Calculated properties

Interstitial O in Sr3Ga4O9 in P-1 was studied in r2SCAN with HSE06 band edges (remark: further charges may be stable), where its transition level ε(1+/0) measured from the VBM equals 1.14 eV, its transition level ε(1+/0) measured down from the CBM equals 3.50 eV, its transition level ε(0/2-) measured from the VBM equals 2.62 eV and its transition level ε(0/2-) measured down from the CBM equals 2.02 eV.
Within r2SCAN with HSE06 band edges, Sc vacancy in Sc4SeS5 in C2/m (site 4i at 0.49 0 0.73, in the growth that favours it most) (remark: further charges may be stable) is found to have a formation energy with the Fermi level at midgap of 1.57 eV.
K on Ba's site in BaLa2Sc2O7 in P42/mnm was studied in r2SCAN with HSE06 band edges (remark: further charges may be stable), where its transition level ε(0/1-) measured from the VBM equals 0.75 eV and its transition level ε(0/1-) measured down from the CBM equals 4.58 eV.
Within r²SCAN, CuInSeS(110) in No. 9 (top layer Se, then In, from the bulk band edges) is found to have an EA of 4.85 eV.
An Al antisite on the Ca site in Ca11Al14O32 in No. 5 (4c position, (x, y, z) = (0.13, 0.36, 0.39), growth chemical potentials minimizing the defect's E_form) was studied in r2SCAN with HSE06 band edges (remark: further charges may be stable), where its defect formation energy of the +1 charge state for E_F at the valence band edge equals -2.17 eV and its defect formation energy of the -1 charge state for E_F at the valence band edge equals 7.45 eV.
Within RPA+ on HSE06's orbitals, interstitial Zn (Zn_i) diffusion in anatase TiO2 (+2 charge state) (remark: this method missed its lab check) is found to have an E_mig for diffusion in three dimensions of 0.70 eV.
Within r2SCAN+rVV10 with HSE06 band edges, F on S's site in 2H-MoSeS in P63mc is found to have an emission bandwidth at room temperature for electron capture by a center of charge +1 of 0.27 eV.
Within r2SCAN+rVV10, AgGeH2F8 in No. 2 is found to have a ΔE_f of -1.95 eV atom⁻¹.